r²SCAN gives Al on Ga's site next to Si on Ga's site in InGaZnO4 (P2/m) (Ga and Zn ordered in rows, charge +1, C1 but nearly Cs symmetry) an average distance between the defect Si atom and 4 neighboring O atoms of 1.657 Å, an average distance between the defect Al atom and 4 neighboring O atoms of 1.787 Å and a net μ_spin of 0 μ_B.
optB88-vdW//r²SCAN+rVV10 predicts that the reaction Mo(CO)6 → Mo(CO)5* + CO* at a full inhibitor layer of octylphosphonic acid (bound by OctPO3H2 → PC8H18O3* + ½ H2; 5.4 per nm²), less one molecule per cell, on clean tungsten (110) surface (1.48 nm² cell) (remark: not checked against measurements; the inhibitors move aside, over an unknown barrier; the reference layer relaxed to a lower form; the top may be a constrained point on the way into the layer) has an apparent barrier (transition state vs. separated reactants) of 3.54 eV and a transition-state energy difference between the inhibited and uninhibited surfaces (inhibited − uninhibited, each at its best site) of 8.04 eV.
GGA-PBEsol gives interstitial O at the Σ = 51 asymmetric grain boundary (1 -4 0)/(-10 -2 7) (48.9°) in bcc-Mo (site ranked 3 of 121 from the most stable by a learned potential, 0.81 solute atoms per nm²) (remark: not checked against measurements; the solute changed the boundary's structure) a ΔE_seg (reference: solute at its most stable site in bulk Mo, negative = favourable) of -2.73 eV.
optB88-vdW//rev-vdW-DF2 predicts that the reaction Al(dmap)(CH3)* → Al(CH3)* + dmap* on Ni(111) (dmap: 1-dimethylamino-2-propoxide) (remark: the same calculation in rev-vdW-DF2 missed its lab check) has a barrier height from the adsorbed reactant to the transition state of 0.88 eV.